According to HSE06, a pair made of hafnium-site scandium and oxygen-site fluorine in HZO (HfZrO₄) (Pc) (ordered alloy) has a binding energy of the complex for EF = Ev + Eg/2 (positive = bound) of 0.47 eV, a binding energy of the complex for n-type limit, EF = Ec (positive = bound) of 0.09 eV and a binding energy of the complex for neutral defects (positive = bound) of 5.01 eV.